Q: What does optB88-vdW give for Rh4NiPdZn6 (I4/mmm) (remark: doubtful: it includes the strain energy of another functional's geometry)?
A: The heat of formation is -0.38 eV per atom.

Task: estimate the DFT-LDA result for Li2SnF6(001) surface (P4_2/mnm) (film thickness 18.4 Å).
Answer: electron affinity (EA) 3.74 eV

Q: What does r2SCAN meta-GGA give for a neutral missing W atom (next to 4 Ga and 6 Si) in W2GaSi3 (P4mm) (supercell of 24 atoms)?
A: The density of states within about 0.4 eV of the Fermi energy is 0.368 states/eV per atom.

Q: What does DFT (PBEsol) give for Zr4NbPd3(110) surface (P4/mmm) (film thickness 7.2 Å)?
A: The work function Φ is 4.07 eV.

Task: estimate the optB86b-vdW result for Y2IrAuC (P4/mmm) (remark: doubtful: it includes the strain energy of another functional's geometry).
Answer: heat of formation -0.75 eV per atom

Q: What does HLE17 give for Si-site Re in beta-cristobalite SiO2 (I-42d) (site fraction 1/16)?
A: The largest local magnetic moment (spin contribution) is 0.798 μB.

Task: estimate the DFT (PBEsol) result for ScZrPSe(11-20) surface (R3m) (film thickness 3.7 Å).
Answer: work function Φ 4.01 eV

Q: What does HSE06 hybrid DFT give for LaCu2InO4 (P-3m1)?
A: The unit-cell parameter a is 3.596 Å, the c lattice constant is 11.44 Å, the D_calc is 5.763 g/cm³, the mean NN distance is 1.944 Å and the minimum interatomic distance is 1.814 Å.

Q: What does r2SCAN meta-GGA give for a neutral missing Nb atom (14-fold site) in Nb3Ru4Ga (R-3m) (supercell of 32 atoms) (remark: doubtful: the result may have an error that comes from the set-up or the analysis)?
A: The average outward relaxation of the first-neighbor shell around the defect is -0.026 Å.

Task: estimate the vdW-DF-C09 result for a neutral missing O atom (4-fold site) in BaZnS2O8 (P-3) (36-atom simulation cell, with respect to the elemental phases).
Answer: formation energy E_f 3.07 eV

Task: estimate the r2SCAN+rVV10 result for a sheet of GeSSe (Pmm2) (3 layers) (remark: doubtful: the smearing may have much effect on the result).
Answer: ionization energy 4.20 eV

Task: estimate the r2SCAN meta-GGA result for ordered In0.5Ga0.5Te0.25Se0.5S0.25 (Pm) (remark: doubtful: it includes the strain energy of another functional's geometry).
Answer: heat of formation -0.61 eV per atom